Simulation summary

* K3Ag2PbCl9 (P-3m1): r2SCAN+rVV10 theoretical band gap with spin-orbit coupling 0.00 eV
* Y10In3Te3 (P-62m): r2SCAN meta-GGA theoretical band gap with spin-orbit coupling 0.00 eV
* PtIn6Bi2 (P-62m): HSE06 hybrid DFT theoretical band gap with spin-orbit coupling 0.00 eV
* Mg3Pt12Si (P4/mmm): r2SCAN meta-GGA theoretical band gap with spin-orbit coupling 0.00 eV
* Ag2AuV3S6 (P-62m): r2SCAN meta-GGA theoretical band gap with spin-orbit coupling 0.00 eV
* Au7Al (Fm-3m): r2SCAN meta-GGA theoretical band gap with spin-orbit coupling 0.00 eV
* CuMn2Te4 (Fd-3m): r2SCAN+rVV10 theoretical band gap with spin-orbit coupling 0.00 eV
* Rh5IrZn6 (Cmmm): r2SCAN meta-GGA theoretical band gap with spin-orbit coupling 0.00 eV
* BiSb (R-3m): HSE06 hybrid DFT theoretical band gap with spin-orbit coupling 0.00 eV
* Co3Ta2Se8 (Pbam): r2SCAN meta-GGA theoretical band gap with spin-orbit coupling 0.00 eV
* TiCu2Au (F-43m): r2SCAN meta-GGA theoretical band gap with spin-orbit coupling 0.00 eV
* Ba2BiMgS5 (Cmc2_1): r2SCAN+rVV10 theoretical band gap with spin-orbit coupling 0.00 eV